At the CHGNet 0.3.0+D3(BJ) (machine-learned potential) level, a sheet of InS (P63/mmc) (3 layers) shows a cleaving energy of 0.3 J/m².

According to PBE+rVV10L, tetragonal Ca₂HfRuO₆ (I4/m, no. 87) has a computed band gap of 0.0 eV.

At the DFT-PBE level, ordered W$_{0.5}$Mo$_{0.5}$Si$_{2}$ (Pmmn, #59) shows an atomic volume of 14 Å^3/atom.

At the DFT (LDA) level, a sheet of GeBi2Te4 (R-3m) (2 layers) shows a computed E$_{g}$^dir of 0.584 eV. Experiment gives bulk GeBi2Te4 (R-3m) a band gap of 0.18 eV.

At the PET-MAD-S 1.6+D3(BJ) (machine-learned potential) level, the bct carbon(101) surface (I4/mmm, #139) (4.3 Å film, hydrogen-capped) shows a surface formation energy with respect to the bulk and H$_{2}$ molecules of -0.394 J/m².

According to PET-OMAD-S (machine-learned potential), a neutral arsenic antisite on the copper site (As$_\text{Cu}$) in SrCu$_{2}$As$_{2}$ (I4/mmm, #139) (25-atom cell, from the pure elements) has a ΔE$_{f}$ of 1.6 eV.

At the DFT-PBE level, the ilmenite-type sodium metaniobate(10$\bar{1}$1) surface (R$\bar{3}$, #148) (13.4 Å film) shows a VBM depth below vacuum of 6.5 eV.

At the DFT-PBE level, a sheet of ZnHgTi2O4Cl4 shows a computed band gap of 2.1 eV.

According to DFT-PBEsol, the alpha-tungsten diphosphide(100) surface (14.8 Å film) has a D(E) averaged from about 0.2 eV below to about 0.2 eV above E$_{F}$ of 0.419 states/eV per atom.

At the DFT (LDA) level, orthorhombic nickel monogermanide (remark: doubtful: it includes the strain energy of another functional's geometry) shows a formation energy per atom of -0.4 eV/atom.

According to DFT-PBE, the Pb$_{4}$SnSe$_{5}$(11$\bar{2}$0) surface (R$\bar{3}$m, #166) (8.7 Å film) has a VBM depth below vacuum of 4.6 eV.

According to DFT-PBE, GaAl$_{2}$Sb$_{2}$As (P3m1, #156) has a lattice parameter along the a axis of 4.290 Å and a cell length c of 10.48 Å.

According to DFT-PBE, Bi substituting for Pb in SrPbNb2O6 (P4/mmm) (1 in 4) has a lattice parameter along the a axis of 4.065 Å, a cell length c of 8.177 Å, an average bond length at the dopant site (12 nearest neighbors) of 2.977 Å and a relative variation of the volume per atom of 0.095 %.

At the DFT-PBE level, a neutral tellurium self-interstitial (Te$_\text{i}$) in hafnium(IV) telluride (P$\bar{3}$m1, #164) (27-atom cell) shows a D(E) averaged from about 0.4 eV below to about 0.4 eV above E$_{F}$ of 0.344 states/eV per atom.

At the PW91 level, a neutral Ni vacancy in MgLa2Ni2 (P4/mbm) (30-atom cell) shows a D(E) averaged from about 0.4 eV below to about 0.4 eV above E$_{F}$ of 0.762 states/eV per atom.

At the RPBE level, Mo substituting for Co in Cr3Co3Ir2 (P-6m2) (1 in 9) (remark: doubtful: the average over energy may be far from the value at the Fermi level itself, and can even change the other way) shows a D(E) averaged from about 0.4 eV below to about 0.4 eV above E$_{F}$ of 1.088 states/eV per atom.